r²SCAN+rVV10 predicts that a gain peak (mostly the C-O stretch of O bonded to C and two Mo; the 3rd highest in wavenumber of 3 such) in the infrared difference spectrum (after less before, reacting groups only, field normal to the surface, 20 cm-1 line width) of the step Ru(dmbd)(CO)3 → Ru(dmbd)(CO)2* + CO* (dmbd = 2,3-dimethylbutadiene) on clean Mo(110) surface (1.1 nm² per periodic cell) (remark: not checked against measurements; the product may have lower forms) has a gain in integrated IR intensity per cell, taken as that of one line of matching height of 3.5 km/mol. r²SCAN+rVV10 gives a gain peak (mostly the umbrella of CH3 bonded to Al) in the infrared difference spectrum (after less before, reacting groups only, field normal to the surface, 20 cm-1 line width) of the step O-SiMe3* + AlMe3 → O-AlMe2* + SiMe4 (earlier: SiMe3(NMe2) binds at O-H and loses NMe2 as HNMe2) on α-cristobalite SiO2(101) with 4.9 single silanols per nm² (1.6 nm² cell) (remark: not checked against measurements; the product may have lower forms) a gain in integrated IR intensity per cell, taken as that of one line of matching height of 13 km/mol. r²SCAN+rVV10 predicts that a gain peak (mostly the N-H stretch of hydrogen-bonded NH bonded to two Si) in the infrared difference spectrum (after less before, reacting groups only, field normal to the surface, 20 cm-1 line width) of the step N-H* + Si(nPr)(OMe)3 → N-Si(nPr)(OMe)2* + MeOH on β-Si3N4(0001) with 6.0 NH2 and 6.0 NH per nm² (1.5 nm² cell) (remark: not checked against measurements; the product may have lower forms) has a gain in integrated IR intensity per cell, taken as that of one line of matching height of 50 km/mol.